Computed values

DFT-r2SCAN predicts that the (113) surface of Hf3Pd3Al2 in Cmcm has a work function of 4.13 eV.